Q: What does r2SCAN meta-GGA give for O trapped at a vacancy in Ta (Im-3m) (O next to 5 Ta)?
A: The minimum O-Ta distance is 2.12 angstrom and the O offset from the closest perfect-lattice Ta position (a vacancy) is 1.56 angstrom.